First-principles data

Q: What does vdW-DF2 give for argentous oxide [R-3m, no. 166] (+3.6% biaxial strain in the (0001) plane, other dimensions held)?
A: The calculated energy gap is 0.00 eV.
When unstrained Ag2O (Pn-3m) is measured, the band gap is 1.4 eV (direct, approximate).

Q: What does r²SCAN give for PtCo4Ni3 [Pmm2] (remark: without LO-TO splitting)?
A: The highest Γ-point phonon frequency is 266 cm⁻¹.

Q: What does r²SCAN give for A15 Cr3Ir (-1.5% biaxial strain in the (001) plane)?
A: The ρ is 12.04 g/cm^3, the mean NN distance is 2.331 angstrom, the minimum first-shell coordination distance d_min of Ir is 2.546 angstrom and the maximum first-shell bond length around iridium is 2.584 angstrom.

Q: What does DFT-LDA give for Cd5Zn2S6Se [R3m]?
A: The harmonic mean of the directional hole effective masses is 0.296 mₑ.